Compound & Symmetry & Method & Result \\
\hline
HfTiSnPtSe8 & P2/m & r2SCAN+D3(BJ) & density 6.808 g/cm^3; avg. NN distance r$_{NN}$ 2.582 angstrom; lattice parameter a 6.400 angstrom; b 3.714 angstrom; cell parameter along the c axis 12.03 angstrom; angle β between the conventional lattice vectors a and c 90.63 deg \\
CdLaYAl & F-43m & r²SCAN & enthalpy of formation -0.40 eV atom⁻¹ \\